Calculated properties

In2TiF6 (space group C2/m), S substituting for F (site 1 of 2), 1 in 18 / vdW-DF-C09 (remark: doubtful: it includes the strain energy of another functional's geometry) / substitution energy E_sub: 4.26 eV
Na₂SnI₄ (space group Cmmm) / TASK / calculated E_gap: 3.44 eV
(1 0 0) ScIn₃GaN₅ surface (space group Imm2), slab thickness = 5.2 Å / DFT-r2SCAN (remark: doubtful: the cells may differ in a second way, such as a distortion that only some of them made, so their differences needn't come from the stated change) / surface energy per unit area: 1.64 J/m²
Rb₄CdZnSn₂ (space group C2/m) / optB88-vdW (remark: doubtful: it includes the strain energy of another functional's geometry) / formation energy: -0.27 eV per atom
ScFeAl₂ (space group P4/mmm) / DFT-r2SCAN (remark: doubtful: it relaxed to a cell whose proportions differ from the given one's by over 8%) / density of electronic states g(E) within roughly 0.4 eV on either side of the Fermi level: 0.497 states/eV per atom / spin polarization P close to the Fermi level: -6.83 % / largest atomic spin magnetic moment: 2.331 μ_B
SrPdSi (space group P2₁3), Ag_Pd, 1 in every 16 substituted / SevenNet-0 (machine-learned potential) / substitution energy E_sub: 1.38 eV
HfPt₆Cu (space group P4/mmm), neutral Cu_Pt (next to 4 Hf and 8 Pt), cell size N_atoms = 32 / DFT-PBEsol / density of electronic states g(E) within roughly 0.4 eV on either side of the Fermi level: 0.743 states/eV per atom
Ta₂W₄CN₅ (space group P3m1) / DFT-HSE06 (remark: doubtful: it includes the strain energy of another functional's geometry) / formation energy: -0.49 eV per atom
ScSeCl (space group Pmmn), two-dimensional structure, layer count 3 / HISS / ionisation energy: 6.95 eV
BaSO4 (space group Pnma), (001) surface, 7.1 Å film / r²SCAN+D3(BJ) / electron affinity: 0.91 eV
Pb₂Sn₈SeSTe₈ (space group Cmmm) / DFT-r2SCAN (remark: doubtful) / formation energy: -0.36 eV per atom
GeO₂ (space group Pnma), Ga_Ge, 1 in every 8 substituted / DFT-r2SCAN / length of lattice vector a: 4.812 Å / lattice parameter b: 3.679 Å / cell parameter along the c axis: 8.179 Å / average distance from the impurity site to the 5 nearest atoms: 1.917 Å / atomic volume change ΔΩ/Ω_0: 0.207 %
YZnPS, As substituting for S in a sheet, 1 in 8 / HISS / calculated HOMO-LUMO energy gap ΔE_HL: 1.052 eV / net spin magnetic moment per cell: 1 μ_B / largest atomic spin magnetic moment: 0.507 μ_B
MnSi2 (space group I4/mmm), (001) surface, 11.0 Å film / DFT-HSE06 / magnetic moment: 0.70 μB/atom
(0 1 0) BaSi₂ surface (space group C2/m), slab thickness = 4.2 Å / DFT-PBEsol / work function: 3.77 eV
NiAs-type TiSe, Ir_Ti, 1 in every 18 substituted / DFT-r2SCAN (remark: doubtful: the cells may differ in a second way, such as a distortion that only some of them made, so their differences needn't come from the stated change) / length of lattice vector a: 3.499 Å / cell parameter along the c axis: 6.567 Å / average distance from the impurity site to the 6 nearest atoms: 2.574 Å / atomic volume change ΔΩ/Ω_0: 1.469 %
Zr2SSe3 (space group Pmn21), sheet, 4 layers / DFT (LDA) (remark: doubtful) / ionisation energy: 5.66 eV
BaPdSiGe₂ (space group I4mm), In_Ge, 1 in every 10 substituted / DFT-r2SCAN / density of electronic states g(E) within roughly 0.4 eV on either side of the Fermi level: 0.345 states/eV per atom
BaSrPtO3 (space group C2/m), (100) surface, 6.5 Å film / DFT-PBEsol / electron affinity: 1.65 eV
Mg4CdHgSe6 (space group P1) / MACE-MPA-0+D3(BJ) (machine-learned potential) / transverse acoustic velocity v_T in polycrystalline form: 1.843 km s⁻¹ / Debye temperature Θ_D from the average sound velocity: 205.6 K
Zr3FeAl3Si2 (space group P-62m) / r²SCAN-L / density of electronic states g(E) within roughly 0.4 eV on either side of the Fermi level: 0.638 states/eV per atom
BaSbSe2F (space group P21/c) / r²SCAN+rVV10 (remark: doubtful: differences from other cells or methods may come from unequal k-meshes, smearings or other settings) / m_e*: 0.41 mₑ
Au₃In₅Sn (space group P3m1), neutral Au_In (site 1 of 5), cell size N_atoms = 36 / optB88-vdW / density of electronic states g(E) within roughly 0.4 eV on either side of the Fermi level: 0.352 states/eV per atom
CoPdAu₂Sn₄ (space group C2/m) / WC / density of electronic states g(E) within roughly 0.2 eV on either side of the Fermi level: 0.546 states/eV per atom